Computed values

compound	case	method	ΔE_sub [eV]
C40 WSi₂	Br on the Si site, 1 of 18 replaced	DFT-PBEsol	5.09